formula & functional & nearest-neighbor Hf distance at the step foot [Å] & magnitude of the Hirshfeld spin moment at the step's foot [μ_B] \\
\hline
one adsorbed chromium atom at a step with a triangular microfacet (B type) on the (0001) surface of hafnium & PBEsol & 2.58 & 3.25 \\